## Cr2CN (P-3m1)
PBEsol results
remark: doubtful
V/N: 9.4 Å³ per atom

## L10 FeNi (P4/mmm), (110) facet, 8.7 Å film
MACE-MPA-0 (machine-learned potential) results
surface energy per unit area: 2.58 J/m2

## ordered Mg₀.₂₅Cd₀.₂₅Zn₀.₅Te (Cm), (010) facet, 11.0 Å film
LAK results
electron affinity: 3.18 eV

## γ-TiAl (P4/mmm)
PBE results
density of states within about 0.4 eV of the Fermi energy: 0.869 states/eV per atom

## InGaSe2 (C2/m), sheet, 4 layers
PBE results
computed bandgap energy: 0.89 eV

## PbSbS₂Br (C2/m), (100) facet, 13.7 Å film
PBEsol results
electron affinity: 4.31 eV

## CaBe₂CS (P3m1), (11-20) facet, 6.9 Å film
PBE results
surface energy per unit area: 0.55 J/m2

## alpha-PbO2-type ZnF₂, zinc-site copper, 12.5% Cu
PBEsol results
M_tot per cell: 1 μB
maximum site-projected spin moment: 0.719 μB